Computed values

TiWN₂ (R-3m), 6 GPa | PBE | D(E) averaged from about 0.2 eV below to about 0.2 eV above EF 0.518 states/eV per atom | ⟨vF⟩ 6.141 10⁵ m/s
Ga₂AlAs₃ (Imm2) | HSE06@PBE | calculated direct gap Eg,dir 1.620 eV